[GGA-PBE] monoclinic GeMg2N4Sn (Pc), biaxially strained by +1.5% in the (100) plane: mean electron mass = 0.18 electron masses
[r²SCAN] tetragonal intermetallic NbCo2Al (P4/mmm): density of states within about 0.2 eV of the Fermi level = 0.657 states/eV per atom, mean Fermi velocity = 4.240 10⁵ m/s
[GGA-PBE] LaZn3B (Pm-3m), at 4 GPa: volume = 17 Å³ per atom
[GGA-PBEsol] Se3TeW2, freestanding sheet, in-plane uniaxial ε = +3%, ⊥ shortest lattice translation, other dimensions kept constant (remark: doubtful): ionization potential = 5.3 eV
[GGA-PBE] tetragonal WMoO6 (tungsten molybdenum oxide) (P4mm), biaxially strained by -1% in the (001) plane (remark: without LO-TO splitting): top optical phonon = 1016 cm⁻¹
[PET-MAD-S 1.6 (machine-learned potential)] GaTe (gallium telluride), freestanding sheet, -1% in-plane biaxial strain: energy relative to the unstrained cell = 1.735 meV/atom, mean in-plane stress, positive in tension = -0.789 N/m
[PET-OMat-S (machine-learned potential)] trigonal intermetallic NbMo2 (P-3m1), sheared by +1.5% between the [1-100] and [0001] axes: energy relative to the unstrained cell = 1.157 meV/atom, shear stress = 1.494 GPa
[GGA-PBE] orthorhombic CNNbTa (Pmm2): density of states within about 0.2 eV of the Fermi level = 0.529 states/eV per atom
[GFN1-xTB (tight binding)] monoclinic AsGa2P (C2) (remark: without LO-TO splitting): top optical phonon = 319 cm⁻¹
[TPSS] orthorhombic VHf2NbO8 (vanadium hafnium niobium oxide) (Cmm2): calculated band gap = 0.3 eV
[GGA-PBE] tetragonal intermetallic NdNi9In2 (P4/mbm): energy of formation = -0.2 eV per atom
[HSE] ilmenite-type O3SiZn (R-3): calculated smallest direct gap = 6.098 eV
[CHGNet 0.3.0+D3(BJ) (machine-learned potential)] trigonal CdGa2SnO6 (cadmium gallium tin oxide) (P-3m1): volume = 12 Å³ per atom
[PBE+D3(BJ)] trigonal S2SeZn3 (P3m1): calculated band gap = 1.6 eV
[PET-MAD-S 1.6 (machine-learned potential)] YSc2In2N5 (Imm2), +1.6% biaxial strain in the (001) plane, other dimensions held: energy relative to the unstrained cell = 8.712 meV/atom, mean in-plane stress, positive in tension = 6.722 GPa
[MACE-MPA-0 (machine-learned potential)] cubic Rb2TaNbO6 (rubidium tantalum niobium oxide) (Fm-3m): volume = 14 Å³ per atom
[GGA-PBEsol] CdIn2SnO6 (P-6m2): density of states within about 0.2 eV of the Fermi level = 0.099 states/eV per atom
[GGA-PBEsol] CdZn2In2O6 (R3m) (remark: doubtful: it includes the strain energy of another functional's geometry): energy of formation = -1.4 eV per atom
[GGA-PBE] Ce2SnSiO8 (I-4m2), -1% biaxial strain in the (110) plane: lattice constant a = 7.191 Å, lattice constant c = 6.588 Å, density = 5.412 g/cm³, mean distance to the nearest neighbour = 1.885 Å, shortest distance from Ce to its first shell of neighbours = 2.225 Å, longest distance from Ce to its first shell of neighbours = 2.396 Å
[rev-vdW-DF2] trigonal Cd2Bi2Se5 (cadmium bismuth selenide) (P-3m1): density = 7.257 g/cm³, mean distance to the nearest neighbour = 2.856 Å, lattice constant a = 4.123 Å, lattice constant c = 16.12 Å, mean distance from the Cd site to its 6 nearest neighbours = 2.860 Å
[r²SCAN] rhombohedral CdGeO6Ti2 (R3), keeping the MgGeTi2O6 lattice: lowest optical phonon at the zone centre (negative if imaginary) = 102.0 cm⁻¹
[PET-OMat-S (machine-learned potential)] WMo6CrN8 (Pm): bulk modulus = 347 GPa
[r²SCAN] In4P3As (Cm): calculated smallest direct gap = 0.815 eV
[GGA-PBEsol] monoclinic ScAl5N6 (scandium aluminum nitride) (C2/m), +2% uniaxial deformation along [010]: lowest optical phonon at the zone centre (negative if imaginary) = 238.3 cm⁻¹, mean electronic relative permittivity = 6.132, long-wavelength refractive index (mean over directions) = 2.476
[GGA-PBE] Pb2BiPS6 (C2/m), on the lattice of Pb2BiSbS6: calculated band gap = 0.0 eV
[GFN1-xTB (tight binding)] fluorite-type CoSi2, biaxially strained by -0.75% in the (001) plane: energy relative to the unstrained cell = 0.660 meV/atom, mean in-plane stress, positive in tension = -1.096 GPa
[SevenNet-0 (machine-learned potential)] orthorhombic PtNiSi2 (platinum nickel silicide) (Pmn21), -0.5% uniaxial deformation along [010]: volume = 14 Å³ per atom
[HSE06@PBE] orthorhombic CaBr2 (calcium bromide) (Pnnm), keeping the CaCl2 lattice: calculated smallest direct gap = 5.730 eV
[rev-vdW-DF2] rhombohedral AsPbSbSi (R3m): lattice constant a = 4.127 Å, lattice constant c = 27.25 Å, density = 5.354 g/cm³, mean distance to the nearest neighbour = 2.532 Å
[GGA-PBEsol] rocksalt InSe: density of states within about 0.2 eV of the Fermi level = 0.480 states/eV per atom, mean Fermi velocity = 8.774 10⁵ m/s
[GGA-PBE] B2 AuZn, P = 8 GPa: calculated band gap = 0.0 eV [measured: AuZn (CsCl type, Pm-3m) at ambient pressure: band gap = 0 eV (a metal, no gap)]
[optB86b-vdW] orthorhombic intermetallic CeNi4Al (Cmmm) (remark: doubtful): density of states within about 0.2 eV of the Fermi level = 1.111 states/eV per atom